Computed values

Task: estimate the GGA-PBEsol result for Al2Te3 in Cc (at 2 GPa).
Answer: lowest optical phonon frequency at Γ (imaginary shown as negative) 40.39 1/cm